Computed values

r²SCAN run on Ag2Gd2SeS3 [Cm, No. 8] finished: formation energy = -1.50 eV per atom